compound, symmetry, theory, formation energy from the elements [eV/atom]
Sb4Sr5V, "R3, #146", r²SCAN, -1.08